Calculations on Cs4Li3AgTi2Te8 (C2) (-1% biaxial strain in the (001) plane) with r2SCAN yield a hole effective mass (harmonic mean over directions) of 0.892 m_e, an E(ε) − E(0) of 0.714 meV/atom and an avg. in-plane stress (+ = tension) of -0.306 GPa.